AlAg in P4/mmm, #123 / r2SCAN+SOC / density of states within about 0.2 eV of the Fermi level: 0.323 states/eV per atom
VPt2S3Se3 in Cm, sheet, 2 layers / TASK (remark: doubtful) / ionization energy: 5.1 eV
BiAlCa2O6 in P2_1/c, #14 / MACE-MPA-0+D3(BJ) (machine-learned potential) / shear modulus (Hill average): 74.73 GPa / Young's modulus (Hill average): 192.3 GPa / Poisson's ratio (Hill average): 0.287 / longitudinal speed of sound in a polycrystal: 6.608 km/s / transverse speed of sound in a polycrystal: 3.614 km/s / elastic Debye temperature: 524.6 K
Ni7TaAs2 in I4/mmm, #139, neutral tantalum antisite on the nickel site (12-fold site), 50-atom cell / vdW-DF2 / density of states within about 0.4 eV of the Fermi level: 0.616 states/eV per atom
TlAlMo2O8 in P-3m1, neutral O vacancy (1-fold site), 36-atom cell / OFR2 / calculated widest gap near the Fermi level: 2.384 eV / calculated gap between filled and empty levels: 1.411 eV
InGaPAs in Pmm2, (010) surface, 10.2 Å film / HSE06 / ionization energy: 5.2 eV
TiWCoPt in Pmmm, neutral Ti vacancy, 32-atom cell, from the pure elements / N12 (remark: doubtful: it includes the strain energy of another functional's geometry) / formation energy: 3.6 eV
Bi4Ti3Ca in Fmmm, #69, tantalum incorporated on the titanium sublattice (site 2 of 2), 1 in 12 / r2SCAN+D3(BJ) / density of states within about 0.4 eV of the Fermi level: 0.412 states/eV per atom
Pt2FeZr5 in Pbam, #55 / LDA / calculated band gap: 0.0 eV
NiRh5Mg2B2 in P4/mbm, #127, neutral missing magnesium atom, 40-atom cell / PBEsol / density of states within about 0.4 eV of the Fermi level: 0.729 states/eV per atom / spin polarisation near the Fermi level: -20.24 %
Zn3Cu2Ca in P6/mmm, #191, neutral missing calcium atom, 36-atom cell / WC / density of states within about 0.4 eV of the Fermi level: 0.425 states/eV per atom
red lead (Pb3O4), indium incorporated on the lead sublattice (6-fold site), 1 in 12 / r²SCAN / lattice constant a: 8.835 Å / lattice constant c: 6.620 Å / mean distance from the doped site to its 6 nearest neighbours: 2.186 Å / change in volume per atom: -1.694 %